DFT results

We ran HSE06 on amorphous InGaZnO4 (remark: a learned potential made the glass) and found that its fraction of the highest occupied orbital localized on In is 2 %, its fraction of the highest occupied orbital localized on Ga is 1 %, its fraction of the highest occupied orbital localized on Zn is 12 % and its fraction of the highest occupied orbital localized on O is 84 %.